DFT results

## (1-10)-oriented triclinic Sc3AuO6 surface (space group P-1)
r2SCAN+rVV10 results
surface energy: 1.32 J/m2

## (111)-oriented orthorhombic Sr3P4 surface (space group Fdd2)
r2SCAN results
surface energy: 0.63 J/m2

## (201)-oriented monoclinic Zn2Ge2AsP3 surface (space group C2)
r2SCAN results
surface energy: 0.89 J/m2

## (100)-oriented luzonite-type In0.25Ga0.75P surface
r2SCAN results
surface energy: 1.09 J/m2

## (11-2)-oriented monoclinic InScS3 surface (space group C2/m)
r2SCAN results
surface energy: 0.51 J/m2

## MnAlCl6 (space group C2), (33-1) surface
r2SCAN+rVV10 results
surface energy: 0.27 J/m2

## (110)-oriented cubic AgSc3N surface (space group Pm-3m)
r2SCAN results
surface energy: 1.63 J/m2

## MgTi5N6 (space group C2/m), (131) surface
r2SCAN results
surface energy: 1.45 J/m2

## (-111)-oriented triclinic Cd15Mg8PbS24 surface (space group P1)
r2SCAN results
surface energy: 0.45 J/m2

## Rb2MoO4 (space group Pnma), (001) surface
r2SCAN+rVV10 results
surface energy: 0.34 J/m2

## CuGeAsTe (space group Pmn21), (031) surface
r2SCAN results
surface energy: 0.49 J/m2

## (01-11)-oriented trigonal MnHfSb2 surface (space group P-3m1)
r2SCAN results
surface energy: 0.85 J/m2

## Hg2In2Te (space group R-3m), (01-15) surface
r2SCAN+rVV10 results
surface energy: 0.41 J/m2

## LaAu4In2 (space group I4/mmm), (112) surface
r2SCAN results
surface energy: 0.69 J/m2

## (101)-oriented tetragonal ZnAg2SiTe4 surface (space group I-4)
r2SCAN+rVV10 results
surface energy: 0.41 J/m2

## (101)-oriented orthorhombic Nb2Ni4O9 surface (space group Pbcn)
r2SCAN+U+rVV10 results
surface energy: 1.62 J/m2

## CuPd5Se8 (space group C2/m), (51-2) surface
r2SCAN results
surface energy: 0.40 J/m2

## (101)-oriented tetragonal Ag7Ba8LiTe8F8 surface (space group I-4m2)
r2SCAN+rVV10 results
surface energy: 0.64 J/m2

## (001)-oriented monoclinic Nb2MnMg2O8 surface (space group C2/c)
r2SCAN results
surface energy: 1.14 J/m2

## (110)-oriented monoclinic Al3LaCaO7 surface (space group P21)
r2SCAN results
surface energy: 1.30 J/m2

## RuSb (space group Pnma), (111) surface
PBEsol results
surface energy: 1.61 J/m2

## (11-1)-oriented monoclinic ordered GeTe0.2Se0.8 surface (space group C2/m)
r2SCAN+rVV10 results
remark: perhaps lowered by a distortion
surface energy: 0.35 J/m2

## ZnCr2O4 (space group Fd-3m), (310) surface
r2SCAN results
remark: may be polar
surface energy: 1.99 J/m2

## (11-1)-oriented monoclinic Pd16B3 surface (space group C2/c)
r2SCAN results
surface energy: 1.71 J/m2

## Y4Ga2N (space group I4/mmm), (001) surface
r2SCAN+rVV10 results
surface energy: 0.91 J/m2

## (001)-oriented tetragonal Pd2Ti surface (space group I4/mmm)
PBEsol results
surface energy: 1.92 J/m2

## (100)-oriented orthorhombic Al5Pd2Sr surface (space group Immm)
r2SCAN results
surface energy: 1.26 J/m2

## (010)-oriented triclinic Ta15Sr8AsO48 surface (space group P1)
r2SCAN results
surface energy: 1.31 J/m2

## (211)-oriented tetragonal ordered AlSb0.5P0.5 surface (space group I-42d)
r2SCAN+rVV10 results
surface energy: 1.01 J/m2

## Sr3Al2O6 (space group R-3), (3-1-21) surface
r2SCAN results
remark: may be polar
surface energy: 1.21 J/m2

## (11-21)-oriented hexagonal CdPtSc surface (space group P-62m)
r2SCAN results
surface energy: 1.09 J/m2

## Ta3AsTe3 (space group P63/m), (20-21) surface
r2SCAN+rVV10 results
surface energy: 1.02 J/m2